Formula & System & Theory & Remark & Initial-state part of the Xe 3d5/2 shift (relative to Xe bonded to 2 F in gaseous XeF2) [eV] \\
\hline
hydroxylated (0001) surface of hexagonal La$_2$O$_3$ with 10.0 OH groups per nm² & Xe atom (no bond to the surface) of reacted XeF2 (split into Xe (with no bond to the surface) and 2 × F (on La)), 0.83 nm⁻² coverage & r2SCAN ΔSCF on r2SCAN+rVV10 geometries & not checked against measurements; one of several forms of this termination; the surface is metastable, as it has a lower form; other products may be lower & -4.01 \\